Computed values

hydrogen-terminated Si(001)-2×1 surface with SB steps in the non-rebonded configuration, reaction Si2H6(g) + H* → SiH3* + SiH4(g) (exchange with a surface group; the molecule's Si atom gives one of its own H atoms to the leaving group, and takes the surface's) at a surface Si atom at a step's edge, 4.73 nm² surface cell | transition-state theory on rev-vdW-DF2//r²SCAN+rVV10 (remark: not checked against measurements) | log10 of the rate constant of crossing the barrier in s⁻¹ (from the adsorbed state, 800 °C): 4.5